Calculated properties

BEEF-vdW predicts that the (100) surface of MgZnO2 (space group Pna21) (8.5 Å film) (remark: doubtful: it includes the strain energy of another functional's geometry) has a surface energy of 1.22 J m-2.

optB88-vdW gives HfZr2NbN4(11-20) surface (space group R-3m) (8.0 Å slab) (remark: doubtful: it includes the strain energy of another functional's geometry) a surface energy of 2.88 J m-2.

r2SCAN meta-GGA gives the (11-20) surface of MgV4AlC2 (space group P-6m2) (5.8 Å film) a surface energy of 2.72 J m-2.

DFT (PBEsol) predicts that V6Au(10-10) surface (space group R-3) (12.9 Å slab) has a surface energy of 2.54 J m-2.

r²SCAN+rVV10 gives K2CdGeSe4(100) surface (space group I-4) (11.3 Å slab) a surface energy of 0.35 J m-2.

DFT (PBEsol) predicts that the (010) surface of CsTlCu2Cl4 (space group I222) (11.9 Å film) has a surface energy of 0.07 J m-2.

HISS gives Y3CuAl3Si2(10-10) surface (space group P-62m) (17.8 Å slab) (remark: doubtful: it includes the strain energy of another functional's geometry) a surface energy of 1.27 J m-2.

r2SCAN meta-GGA gives FeCo5(10-10) surface (space group P-62m) (7.4 Å slab) (remark: doubtful: it includes the strain energy of another functional's geometry) a surface energy of 2.35 J m-2.

r2SCAN meta-GGA gives the (010) surface of LiNd2O3H (space group Immm) (7.3 Å film) a surface energy of 1.10 J m-2.

r²SCAN+D3(BJ)-ATM+SOC gives Ca6SeTe5(010) surface (space group C2/m) (19.8 Å slab) (remark: doubtful: it includes the strain energy of another functional's geometry) a surface energy of 0.77 J m-2.

HISS predicts that In2AlSb3(001) surface (space group Pmmn) (10.5 Å slab) (remark: doubtful: it includes the strain energy of another functional's geometry) has a surface energy of 0.32 J m-2.

r2SCAN meta-GGA predicts that the (100) surface of Ba2Sr3Pd (space group Immm) (4.4 Å film) has a surface energy of 0.48 J m-2.

MACE-MPA-0 (machine-learned potential) gives ScCr2Te4(110) surface (space group C2/m) (11.3 Å slab) a surface energy of 0.53 J m-2.

r²SCAN+D4 predicts that CuIn3(110) surface (space group P21/m) (3.5 Å slab) has a surface energy of 0.73 J m-2.

DFT-LDA predicts that Mg4NiCu2(0001) surface (space group R-3m) (21.0 Å slab) (remark: doubtful: it includes the strain energy of another functional's geometry) has a surface energy of 0.92 J m-2.

r2SCAN meta-GGA gives the (10-11) surface of Pt2Ag3 (space group R-3m) (9.6 Å film) a surface energy of 1.43 J m-2.

DFT (PBEsol) predicts that LaZrNi2Ge2(11-20) surface (space group P-3m1) (8.3 Å slab) has a surface energy of 1.75 J m-2.

r²SCAN+rVV10 gives GaAlBAs3(010) surface (space group Cm) (7.5 Å slab) a surface energy of 0.89 J m-2.

r2SCAN meta-GGA gives the (100) surface of Co2ZrGe2 (space group I4/mmm) (3.8 Å film) a surface energy of 1.96 J m-2.

HISS predicts that ScZrTe(101) surface (space group P4/nmm) (10.9 Å slab) (remark: doubtful: it includes the strain energy of another functional's geometry) has a surface energy of 1.51 J m-2.

r²SCAN+SOC gives Ba2Pd6GaAs(11-20) surface (space group R-3m) (9.9 Å slab) (remark: doubtful: it includes the strain energy of another functional's geometry) a surface energy of 0.98 J m-2.

r2SCAN meta-GGA predicts that Ni3Ti-type TiPt3(0001) surface (4.5 Å slab) has a surface energy of 1.87 J m-2.

PET-OMat-S (machine-learned potential) gives tungsten diphosphide(110) surface (space group C2/m) (8.7 Å slab) a surface energy of 1.30 J m-2.

r2SCAN meta-GGA gives LaYAl2(110) surface (space group P4/mmm) (5.2 Å slab) a surface energy of 1.00 J m-2.